{"compound": "Nb2WMo2S10", "space_group": "No. 8", "system": "2D sheet, 2 monolayers", "method": "vdW-DF2", "DOS near E_F (about ±0.2 eV) [states/eV per atom]": 0.376}
{"compound": "Pd3Au4Cu(010) surface", "space_group": "No. 12", "system": "d_slab = 6.0 Å", "method": "HSE06", "remark": "doubtful", "DOS near E_F (about ±0.2 eV) [states/eV per atom]": 0.341}
{"compound": "V4SiSb2(101) surface", "space_group": "No. 140", "system": "d_slab = 4.2 Å", "method": "PBEsol", "DOS near E_F (about ±0.2 eV) [states/eV per atom]": 0.900}
{"compound": "Nb2B3(001) surface", "space_group": "No. 63", "system": "d_slab = 7.8 Å", "method": "HSE06", "DOS near E_F (about ±0.2 eV) [states/eV per atom]": 0.207}
{"compound": "Sc5GeSe5(100) surface", "space_group": "No. 12", "system": "d_slab = 17.1 Å", "method": "PBEsol", "DOS near E_F (about ±0.2 eV) [states/eV per atom]": 0.312}
{"compound": "Sr2PdIn2Sn4(101) surface", "space_group": "No. 139", "system": "d_slab = 17.0 Å", "method": "PBEsol", "DOS near E_F (about ±0.2 eV) [states/eV per atom]": 0.529}
{"compound": "Hf5Te4", "space_group": "I4/m", "system": "(110) surface, 15.0 Å film", "method": "r2SCAN", "DOS near E_F (about ±0.2 eV) [states/eV per atom]": 0.509}
{"compound": "BaIrNiZn(11-20) surface", "space_group": "No. 160", "system": "d_slab = 6.4 Å", "method": "PBEsol", "remark": "doubtful: the cells may differ in a second way, such as a distortion that only some of them made, so their differences needn't come from the stated change", "DOS near E_F (about ±0.2 eV) [states/eV per atom]": 0.702}
{"compound": "Ca6AuSb2", "space_group": "No. 189", "method": "HISS", "remark": "doubtful: the k-mesh, or the interpolation on it, may be too coarse", "DOS near E_F (about ±0.2 eV) [states/eV per atom]": 0.138}
{"compound": "mu-Ta6Ni7(10-11) surface", "system": "d_slab = 4.1 Å", "method": "HISS", "DOS near E_F (about ±0.2 eV) [states/eV per atom]": 0.739}
{"compound": "Ca4Mg(100) surface", "space_group": "No. 87", "system": "d_slab = 9.6 Å", "method": "LDA", "DOS near E_F (about ±0.2 eV) [states/eV per atom]": 1.220}
{"compound": "Mg2YGa4(001) surface", "space_group": "No. 15", "system": "d_slab = 14.4 Å", "method": "PBEsol", "DOS near E_F (about ±0.2 eV) [states/eV per atom]": 0.451}
{"compound": "HfTaSnSe6", "space_group": "No. 8", "system": "2D sheet, 2 monolayers", "method": "HSE06+D3(BJ)", "DOS near E_F (about ±0.2 eV) [states/eV per atom]": 0.188}
{"compound": "HfN", "space_group": "P63/mmc", "system": "(11-20) surface, 7.9 Å film", "method": "HSE06", "DOS near E_F (about ±0.2 eV) [states/eV per atom]": 0.223}
{"compound": "Ti3Ni2", "space_group": "P4/mmm", "system": "(110) surface, 4.2 Å film", "method": "HSE06", "DOS near E_F (about ±0.2 eV) [states/eV per atom]": 0.584}
{"compound": "Ca2PdAu(110) surface", "space_group": "No. 225", "system": "d_slab = 5.0 Å", "method": "r2SCAN", "remark": "doubtful", "DOS near E_F (about ±0.2 eV) [states/eV per atom]": 0.438}